First-principles data

Formula	Space group	System	Functional	Result
Sb2AsO8P	P-1, no. 2	-	r²SCAN	volume 14.7 Å³/atom
Na3BF6	Fm-3m	-	r²SCAN	electronic permittivity 1.94
SnInRh	F-43m, no. 216	-	r²SCAN	energy of formation -0.41 eV/atom
Sr2H2(BH4)I	Pmm2	-	r²SCAN	net moment 0.00 μB/atom
Zn2(NH2)F3	Cm	-	r2SCAN+rVV10	volume 10.8 Å³/atom
RhNa4H4	I4/m, no. 87	-	r2SCAN+rVV10	energy of formation -0.25 eV/atom
PbBaK2	P6_3/mmc, no. 194	-	HSE06	calculated band gap 0.00 eV
BeKB3N4	P-6m2, no. 187	temperature: 300	Boltzmann equation in PET-MAD, on a structure that the potential relaxed and DFT didn't	mean lattice thermal conductivity at 300 K by the Boltzmann equation in a learned potential 18.14 W/(m K); lattice thermal conductivity in its best direction at 300 K by the Boltzmann equation in a learned potential 26.16 W/(m K); lattice thermal conductivity in its worst direction at 300 K by the Boltzmann equation in a learned potential 2.10 W/(m K); ratio of the best direction's lattice thermal conductivity to the worst's at 300 K by the Boltzmann equation in a learned potential 12.43; mean lattice thermal conductivity with one isotope of each element at 300 K by the Boltzmann equation in a learned potential 19.94 W/(m K); mean width of the phonons, as a share of their frequency, at 300 K by the Boltzmann equation in a learned potential 5.6 %
BiK2CsF6	Pmmm, no. 47	-	HSE06	energy of formation -2.64 eV/atom
BaPo	Fm-3m	-	r2SCAN+rVV10	volume 45.6 Å³/atom
AlScSe2Br2	P-3m1, no. 164	-	r2SCAN+D4	volume 27.4 Å³/atom
SnKAs	P6_3mc, no. 186	start: r²SCAN	G0W0 from r2SCAN	least direct gap by G0W0 from r2SCAN 1.17 eV; excess of the least direct gap over the band gap by G0W0 from r2SCAN 0.02 eV